Simulation summary

compound & space group & theory & calculated electronic band gap [eV] \\
\hline
Br2PdSe6 & P-1 & optB88-vdW & 0.64 \\